With PBEsol, we obtain for HgZnK$_{8}$P$_{2}$As$_{2}$ (Pm) a theoretical density of 2.657 g/cc, a mean nearest-neighbor separation of 2.882 Å, a unit-cell edge length a of 9.510 Å, a unit-cell parameter b of 5.649 Å, a lattice parameter c of 9.786 Å and a conventional unit-cell parameter β of 110.0 °.
With PBEsol, we obtain for Al$_{3}$Ag$_{2}$NaO$_{6}$ (C2/m) a theoretical density of 5.651 g/cc, a mean nearest-neighbor separation of 2.069 Å, a unit-cell edge length a of 4.984 Å, a unit-cell parameter b of 8.631 Å, a lattice parameter c of 5.920 Å and a conventional unit-cell parameter β of 106.4 °.
Calculations on Sn$_{4}$Se$_{3}$S (Pm-3m) with PBEsol yield a theoretical density of 6.034 g/cc, a mean nearest-neighbor separation of 2.947 Å, a unit-cell edge length a of 5.894 Å, a mean separation ⟨d⟩ between selenium and its 6 closest neighbors of 2.947 Å and a mean separation ⟨d⟩ between sulfur and its 6 closest neighbors of 2.947 Å.
With PBE, we obtain for Zr$_{4}$CN$_{3}$ (Cmmm) a theoretical density of 7.025 g/cc, a mean nearest-neighbor separation of 2.305 Å, a unit-cell edge length a of 6.543 Å, a unit-cell parameter b of 9.253 Å, a lattice parameter c of 3.271 Å and a mean separation ⟨d⟩ between zirconium and its 6 closest neighbors of 2.313 Å.